We ran vdW-DF-cx on a (110) slab of ordered TiGa0.5Al0.5 [Pmmm] (4.6 Å film) and found that its D(E) averaged from about 0.2 eV below to about 0.2 eV above E_F is 1.596 states/eV per atom. When the Tb-Y-Ni compound TbYNi4 [F-43m] is calculated with revPBE, the D(E) averaged from about 0.4 eV below to about 0.4 eV above E_F is 1.474 states/eV per atom, the spin polarization near the Fermi level is -55.57 % and the largest local spin magnetic moment μ_spin is 5.890 μB. We ran PBE+D3(BJ) on a neutral vacancy on the Hf sublattice in ordered Hf0.5Zr0.5Se2 [P-3m1] (24-atom cell) and found that its average outward displacement of the defect's nearest neighbors is -0.042 Å and its maximum host-atom displacement is 0.064 Å. When a (11-20) slab of SnSi4C3Ge2 [R3m] (3.5 Å film) is calculated with DFT (PBE), the average nearest-neighbor distance ⟨d_NN⟩ is 1.984 Å, the film thickness (nucleus to nucleus) is 2.955 Å and the min. internuclear distance is 1.766 Å. We ran PET-OMAD-S (machine-learned potential) on Zr3SnO8 (zirconium tin oxide) [R-3] and found that its G_Hill is 87.78 GPa, its Hill-averaged Young's modulus is 231.9 GPa, its ν_H is 0.321, its polycrystalline longitudinal sound velocity is 7.269 km/s, its S-wave velocity of the polycrystalline material is 3.735 km/s and its elastic Debye temperature θ_D is 552.6 K. When InSc3O6 (indium scandium oxide) [R3] is calculated with DFT (PBEsol), the a-axis length is 5.364 Å and the lattice parameter c is 14.31 Å. We ran DFT-LDA on an ultrathin sheet of PbBrI [P3m1] (1 layer) (remark: doubtful) and found that its ionisation energy is 6.82 eV. We ran DFT (PBE) on Mn on the Co site (7-fold site) in nonacobalt octasulfide [I4/mmm] (1 in 18) and found that its D(E) averaged from about 0.4 eV below to about 0.4 eV above E_F is 0.505 states/eV per atom, its spin polarization near the Fermi level is -8.64 %, its net μ_spin per cell is 1.199 μB and its largest local spin magnetic moment μ_spin is 1.467 μB. When the (11-20) surface of Cd2SSe [P3m1] (4.3 Å film) is calculated with HSE06+D3(BJ), the ionisation energy is 6.63 eV. We ran PBE+D3 on an ultrathin sheet of AlGa5Se6 (aluminum gallium selenide) (remark: doubtful) and found that its electron affinity χ is 3.86 eV. We ran DFT (PBEsol) on In on the Ge site in ordered CoGe0.25Si0.75 [R3] (1 in 4) and found that its a-axis length is 6.279 Å, its lattice parameter c is 7.810 Å, its average nearest-neighbor distance at the 13-coordinate dopant site is 2.632 Å and its relative change in mean atomic volume is 2.035 %. We ran PET-OMat-S (machine-learned potential) on Ca substituting for Sc (site 1 of 2) in Sc3In2N5 [C2/m] (1 in 9) and found that its substitution energy E_sub is 2.41 eV.